First-principles data

DFT-r2SCAN gives a neutral In vacancy (VIn) in Ni₆In₂C in Fm-3m, #225 (36-atom supercell) an average outward relaxation of the first-neighbor shell around the defect of -0.046 angstrom and a maximum host-atom displacement of 0.078 angstrom.